Calculated properties

Crystal	Space group	Case	Theory	Remark	Surface energy [J/m²]
Y2Ca2CAs2	P-6m2, #187	(11-20)-oriented surface, 10.4 Å thick film	LDA	doubtful: it includes the strain energy of another functional's geometry	0.94
Cd4SSeTe2	R3m, #160	(11-20)-oriented surface, 11.0 Å thick film	r2SCAN	-	0.26
Ta2HfC3	Immm, #71	(001)-oriented surface, 19.2 Å thick film	r2SCAN	-	3.87
Hf3As2S3	P-62m, #189	(10-10)-oriented surface, 18.6 Å thick film	PET-OMat-S (machine-learned potential)	-	1.26
NbTiSi4	F222, #22	(110)-oriented surface, 6.2 Å thick film	PET-MAD-S 1.6 (machine-learned potential)	-	2.60
AlTaO4	C2/m	(100) surface, 5.8 Å film	SevenNet-0 (machine-learned potential)	-	0.64
Na3AsS4	I-43m	(001) surface, 7.0 Å film	PBEsol	-	0.29
Al4N3F3	C2	(100) surface, 12.3 Å film	PET-MAD-S 1.6 (machine-learned potential)	-	1.95